Computed values

fluorinated (-111) surface of monoclinic HfO2 with 18.3 F atoms per nm², surface F atom (bonded to Hf; 0.5 Å below the adsorbate-free surface's top heavy atom) beside intact adsorbed H2S, adsorption density 0.76 nm⁻² / r²SCAN on r²SCAN+rVV10 geometries (remark: the surface is metastable, as it has a lower form; a bond of the surface opens) / Bader charge of F (ground state): -0.68 e / Bader charge of F (with the core hole, counting its charge): 0.04 e
HfI4* on Si-terminated HfSi(210) (cell axes b < c < a) / detailed balance with unit sticking on RPBE//rev-vdW-DF2 (remark: the same calculation in rev-vdW-DF2 missed its lab check on binding energies) / log10 of the desorption rate constant in s⁻¹ (200 °C): 3.1 / log10 of the desorption rate constant in s⁻¹ (300 °C): 5.6 / log10 of the desorption rate constant in s⁻¹ (400 °C): 7.3
CoPtO2 (R-3m), delafossite-type structure, tensile loading along [10-10], lateral and shear stresses relaxed to zero / DFT (r2SCAN) / lowest phonon frequency (over a small supercell's wavevectors without the translations, negative if imaginary, at 17.5% tensile strain): 0.29 THz
a-HfO2/a-SiO2 stack, O atom (bonded to 3 Hf at 2.06 to 2.12 Å; 3.6 Å from the defect's centre; 2.0 Å into the amorphous HfO2 from the interface) at an O vacancy with added H (charge +1; at the interface) in a stack / HSE06 ΔSCF (remark: atoms' shifts narrowly missed their lab check; one small model of the interface) / core-level O 1s binding-energy shift (relative to the same atom without the defect): 0.21 eV